1. tetragonal rutile tin dioxide, substitutional manganese on the tin site, charge -1, spin 2, about C2h symmetry, nucleus: Sn with 6 O at 2.01 to 2.09 Å, 3.16 Å from the atom with the most spin, mean of 2 alike: DD-PBE0 on HSE06 geometries (remark: the isotropic part lacks core polarization) a_iso(¹¹⁹Sn) -47.9 MHz, axial component b of the tin-119 hyperfine tensor (A∥ = A_iso + 2b) -1.51 MHz